3C-SiC (F-43m), P on Si's site next to a vacancy of Si, 3C polytype, charge -1, Cs symmetry | DFT (r2SCAN) | shortest P–C bond length at the defect 1.704 Å | total magnetic moment (spin contribution) 2 Bohr magnetons